Within DFT-HSE06, Na2TlAsO4 (I-42m) is found to have a theoretical electronic band gap of 4.46 eV.